According to r2SCAN, Au2AsPSe8 [C2] has a cell volume per atom of 27.6 Å^3/atom.